Simulation summary

## S-for-Sc substitution at the Σ3 (112)[1-10] STGB of L1_2 Al3Sc, replacing Sc at the most compressed boundary site, coverage of one solute atom per 1.64 nm²
r2SCAN results
remark: not checked against measurements; the solute relaxes over 1 Å off that site
segregation energy E_seg (zero: solute substituting in bulk Al3Sc, negative: bound): -1.21 eV